MoP in P6̄m2; OFR2; N(E) within ~0.2 eV of EF: 0.397 states/eV per atom; average band velocity magnitude at EF: 6.070 10⁵ m/s